Calculated properties

## Cs2USe2Br2 (I4/mmm)
r2SCAN+rVV10 shifted to the HSE06 gap results
refractive index at long wavelengths: 2.05
electronic permittivity: 4.20
refractive index at 589 nm: 2.44
birefringence at long wavelengths: 0.280
birefringence at 589 nm: 0.780
onset of direct absorption at 1 per μm: 2.09 eV